With r2SCAN, we obtain for the (10-13) face of Mg-Ga compound Mg2Ga (P-62c, No. 190) a surface energy of 0.8 J/m².
Calculations on samarium iridium germanide (Sm3IrGe2) (Pnma, No. 62) with r2SCAN yield a formation energy of -1.0 eV per atom.
With r2SCAN, we obtain for the Mn-Os compound MnOs3 (P6_3/mmc, No. 194) a density of 19.13 g/cm³, an energy above competing phases of 91 meV/atom, a cohesive energy of 6.86 eV/atom and a states at Fermi level of 0.95 per eV per atom.
Calculations on Ca6NbO8 (Fm-3m) with r2SCAN yield a formation energy of -3.1 eV per atom.
With the RPA on the bulk modulus (on r2SCAN's orbitals), we obtain for barium bismuth oxide (Ba5Bi2O2) (P4/mmm, No. 123) a bulk modulus by the RPA of 40.4 GPa.
Calculations on the (210) face of iron cobalt boride (FeCo2B) (Pnma, No. 62) with r2SCAN yield a work function of 4.4 eV.
Calculations on cadmium diarsenate (Fd-3m, No. 227) with HSE06 yield a formation energy of -1.2 eV per atom.
With r2SCAN, we obtain for the Th-Mn-Co compound Th2Mn2Co15 (R-3m, No. 166) a formation energy of -0.1 eV per atom.